Computed values

1. glassy As2Se3, reaction Se-Se + H2O → Se-OH + H-Se of one molecule with one Se-Se bond, at one 2.37 Å bond picked as typical, with the attacked Se bonded to 1 Se and 1 As, and the leaving Se to 1 Se and 1 As at an angle of 101° to the bond: r²SCAN+rVV10 (remark: this method missed its lab check on reaction energies; a learned potential made the glass) reaction free energy (25 °C, 1 bar of each gas) 1.51 eV, reaction free energy (400 °C, 1 bar of each gas) 2.06 eV, reaction free energy (900 °C, 1 bar of each gas) 2.76 eV
2. 4-atom Re cluster on the bare m-HfO2(-111) surface: r²SCAN+rVV10 (remark: this method missed its lab check; reactions weren't searched for, so a lower one may exist) ΔE (surface-bond-breaking vs lowest-energy intact configuration) -0.43 eV
3. (-111)-oriented HfF4 surface, ligand transfer F* + Si(CH3)4 → CH3* + SiF(CH3)3, which hands CH3 to a top Hf atom (originally bonded to 6 F), 1.78 nm² cell: ωB97M-V//r²SCAN+rVV10 (remark: not checked against measurements) initial-state adsorption energy E_ads (negative values indicate binding) -0.46 eV, reaction energy ΔE = E(separated products) − E(separated reactants) 0.64 eV, ΔE_rxn (separated reactants → adsorbed products, before desorption) -0.01 eV, reaction energy of the product desorption step 0.65 eV
4. amorphous In-Ga-Zn oxide (In:Ga:Zn = 4:1:1), O atom (bonded to 2 In and 1 Ga; 3.53 Å from the defect) at an O vacancy holding one H (charge -1; as H on metal; the missing O was bonded to 3 In; nearest metals In at 1.4 Å, In at 2.2 Å, In at 2.6 Å, In at 3.6 Å and Ga at 3.8 Å): r2SCAN meta-GGA (remark: not checked against measurements; a learned potential made the glass; metals trap two of the electrons, and in HSE06 such forms are almost never as stable as charge +1; includes a lasting rearrangement of the glass; without the cell's charged background, about 0.2 eV higher per unit of positive charge; with the core hole its sign may differ) O 1s binding energy shift without final-state effects, relative to the O average in the defect-free film 0.04 eV, initial-state O 1s core-level binding energy shift relative to the same atom in the defect-free structure -0.12 eV
5. chlorine-terminated (100) surface of Si0.5Ge0.5 in the 2×1 reconstruction, each dimer atom singly capped, following adsorption of 13.1 oxygen atoms per square nanometer, removal of one surface atom as SiO(g), 1.23 nm² cell: rev-vdW-DF2//r²SCAN+rVV10 (remark: not checked against measurements; a rebuilt layer, which a real surface needn't reach; an upper bound; one random arrangement of the alloy) energy cost of removal at the easiest site found, with any ligands abstracted from the surface 5.01 eV
6. clean rhodium (111) surface, ordered monolayer of the alcohol C10H5F17O (R-OH → RO* + ½ H2, R = 1H,1H,2H,2H-perfluorodecyl), 2.3 molecules per nm², 1 per cell: rev-vdW-DF2 (remark: this kind of calculation missed its lab check) monolayer thickness (top atom of the uncoated surface to top atom of the molecules, excluding H) 10.5 Å
7. HfZrO4 [Pc], C on O's site next to La on Hf's site, polar orthorhombic phase, Hf and Zr in alternate (001) planes, charge +1, on the O site with 2 Hf at 2.12 to 2.24 Å and 2 Zr at 2.15 to 2.26 Å, atom: C with 2 O at 1.49 to 1.50 Å, 2 Zr at 2.16 to 2.36 Å, 1 Hf at 2.48 Å and 1 La at 2.77 Å, part of the defect: HSE06 ΔSCF on r²SCAN geometries (remark: such values missed their lab check) C 1s binding energy minus that of carbon substituting for oxygen in charge state -2 5.79 eV
8. GaAs (gallium monoarsenide), Rh on the Ga site (Rh_Ga): HSE06 hybrid DFT (remark: unreliable, as a larger cell changes the relaxation energy greatly) E_rel (h⁺ capture at q = -1) 0.21 eV
9. Ga3AlP4 [P-43m], Mo on Al's site, an ordered alloy: HSE06 hybrid DFT highest stable defect charge state 1 e, lowest stable charge state -1 e
10. C on O's site with added H near the interface of amorphous Al2O3 on β-Ga2O3(-201), 3.4 Å into the β-Ga2O3 from interface 1: r2SCAN meta-GGA (remark: one site in one model; includes a wider rearrangement of the stack; an unsure charge correction; its depth differs with its charge; not checked against measurements) passivation reaction energy (negative if exothermic) exchanging atoms with H2 molecules (Fermi level at mid-gap of β-Ga2O3) -0.32 eV
11. aqueous cleavage of the Si-O bond of SiH2(SiH3)-OH (a cluster model of silicon) by OH⁻, 3 further explicit waters, etchant at 1 mol/L, associative path: LC-ωPBE-D3(BJ)/SMD//B3LYP-D4 (remark: this method missed its lab check) ΔG of the reactant complex vs. separated reactants (25 °C) -4.1 kJ mol⁻¹, Gibbs energy of activation Δ‡G for TS1 measured from the isolated reactants (formation of the Si-O bond, 25 °C) 47.5 kJ mol⁻¹, ΔG of the adduct intermediate with respect to the separate reactants at 25 °C 18.0 kJ mol⁻¹, G_rel(TS2) at 25 °C (Si–O bond rupture, isolated reactants = 0) 42.6 kJ mol⁻¹, relative free energy of the product complex (PC) at 25 °C, with the sum of the isolated reactants set to zero -10.2 kJ mol⁻¹
12. rutile SnO2 [P42/mnm], Tc on Sn's site, net spin 2 μB at charge +1 and 3 μB at charge 0: r²SCAN + one-dimensional multiphonon theory with HSE06 coupling (remark: depends on where the coupling is taken; such values missed their lab check badly, and real capture can be far faster) direct NMP hole capture cross section, 300 K, charge state 0 1.3e-18 cm²
13. lone Ag adatom at a square-microfaceted A step on Ir(111): transition-state theory on r²SCAN+rVV10 (remark: this method missed its lab check on barriers) single-path rate of adatom descent at the step via the hopping mechanism at 25 °C 6.2e+08 s⁻¹, single-path rate of adatom descent at the step via the hopping mechanism at 100 °C 2.9e+09 s⁻¹, single-path rate of adatom descent at the step via the hopping mechanism at 250 °C 1.7e+10 s⁻¹, single-path rate of adatom descent at the step via the hopping mechanism at 400 °C 4.4e+10 s⁻¹
14. transition state of the gas-phase abstraction Rh(Me-amd)(CO)2 + F → Rh(CH3NC(CH3)NCH2)(CO)2 + HF, doublet path; Me-amd: N,N'-dimethylacetamidinate: ωB97X-D3(BJ) absolute frequency of the imaginary mode 1141 cm⁻¹, Rh–F distance for the extra bond between the two reactants 2.44 Å, Rh-F MBO (additional reactant–reactant bond) 0.27, Hirshfeld fragment charge (first reactant) 0.39 e, fragment spin population of reactant 1 0.86
15. bare Ru(0001), band of the bend of CH bonded to two C and N (mixed with the rock of CH3 bonded to C; the lower in wavenumber of 2 such; 2 modes per cell) at the reacting site after the step SiH3(NiPr2) → SiH3* + NiPr2*, 1.0 nm² cell: rev-vdW-DF2 (remark: such values missed their lab check in r2SCAN+rVV10; the product may have lower forms) intensity-weighted band centre (harmonic) 1214 cm⁻¹
16. reaction Pt(CH3)2(CO)2* → Pt(CH2)(CH3)(CO)2* + H* on Si-terminated PtSi(011) (axes b < a < c) precovered with 3.8 N(CH3)2 per nm², 1.58 nm² cell: RPBE//rev-vdW-DF2 transition-state energy referenced to the vapor-phase reactant 2.62 eV, change in transition-state energy from the clean surface, with both energies relative to the gas 2.00 eV
17. F diffusion along the coincidence interface of Rh(111) with bcc Ta(110), matched at 6:5 surface cells, rotated by 19.5°, Ta strained by -0.4% and -2.4%: r2SCAN meta-GGA (remark: this method missed its lab check; an idealized interface; metastable, as the host can rebuild around the defect) [1-21] diffusion activation energy, migration plus any defect formation 2.04 eV
18. R3m-structured InGaZnO4 with 4.9×10²⁰ Sb atoms per cubic centimeter in place of 4% of its In atoms, crystal with Ga and Zn in separate layers, periodic array of neutral dopants, at the undoped r2SCAN lattice, no spin-orbit coupling: TASK on r²SCAN geometries (remark: not checked against measurements) shift of the valence band maximum on doping, referenced to the host atomic cores -0.006 eV, spectral weight P_Km(k) of the valence band edge state 100 %, Sb-projected weight of the valence-band edge 0.0 %
19. rutile titanium(IV) oxide, Mo on the Ti site (Mo_Ti), charge -1, spin 3/2, about D2h symmetry, nucleus: Ti with 6 O at 1.90 to 2.01 Å, 2.95 Å from the atom with the most spin, mean of 2 alike: DD-PBE0 on HSE06 geometries (remark: hardly checked against measurements for such a metal; much of the isotropic part may be the PAW potential's error; the orbital term is left out, and may be large) ⁴⁷Ti isotropic hyperfine coupling constant -0.39 MHz
20. Si (elemental silicon), In-Cr pair (In_Si–Cr_i), charge 0, spin 5/2, about C3v symmetry, nucleus: Si with 4 Si at 2.32 to 2.42 Å and 1 Cr at 2.50 Å, 2.5 Å from the atom with the most spin, mean of 3 alike: r²SCAN on HSE06 geometries net unpaired spin inside the atomic Voronoi polyhedron 0.102 electrons
21. HCO* → CO* + H* on Si-terminated HfSi(210) (b < c < a): rev-vdW-DF2 stretched C-H bond length in the TS geometry (bond breaking) 1.50 Å, modulus of the imaginary harmonic frequency of the transition structure on a rigid slab 838 cm⁻¹, net QTAIM charge on the adsorbate in the transition state -1.09 e, zero-point energy correction to the forward activation energy -0.13 eV
22. gaseous Cu(acac)(NMe3), name: (acetylacetonato)(trimethylamine)copper: binary-encounter-Bethe (BEB) theory on G0W0 levels//ωB97X-D3(BJ) (remark: not checked against measurements) σ_ion (total, electron impact, 50 eV) 29.8 Å², σ_ion (total, electron impact, 70 eV) 32.3 Å², σ_ion (total, electron impact, 100 eV) 32.2 Å², σ_ion (total, electron impact, 200 eV) 26.9 Å², σ_ion (total, electron impact, 500 eV) 16.8 Å², σ_ion (total, electron impact, 1000 eV) 10.5 Å²
23. aqueous reaction in which the HO2⁻ anion oxidizes the germanium–silicon bond of the SiGe model cluster Ge(OH)3-SiH3, 3 further explicit waters, etchant at 1 mol/L, multistep oxidation: ωB97M-V/SMD//B3LYP-D4 (remark: this method missed its lab check) Gibbs energy of the third transition state relative to the separated reactants (Ge-O forming and O-O breaking, 25 °C) 2.1 kJ mol⁻¹
24. AlH(CH3)2 adsorbate on the Al termination of Al3Ta(110) with an existing CH3O adlayer (8.6 CH3O nm⁻²), 1.4 nm² cell: r²SCAN+rVV10//rev-vdW-DF2 (remark: the same calculation in rev-vdW-DF2 missed its lab check on clean surfaces; the surface itself rearranges; the layer rearranges into a higher form than its reference, and a lower one may exist; an adsorbed state may be short-lived; the layer has a lower arrangement that the search missed) adsorption energy, with more negative values meaning stronger binding -0.44 eV